Ga7P4As3 in R3, rhombohedral by GFN1-xTB (tight binding) (remark: without LO-TO splitting) => highest Γ-point phonon frequency 327 1/cm